According to RPBE, diffusive transport of germanium along the Σ3[1-10](111) symmetric tilt GB in copper (fcc) (remark: the same calculation in r2SCAN missed its lab check) has an energy difference between substitutional Ge and the most stable state of Ge there of 0.00 eV and a substitutional germanium–copper vacancy pair energy relative to the most stable germanium state there of 0.83 eV.